Calculated properties

According to DFT-r2SCAN, a substitutional B impurity at the Te site in Zr5Te4 (I4/m, tetragonal) (1 in 12) has a DOS within ~0.4 eV of E_F of 0.679 states/eV per atom.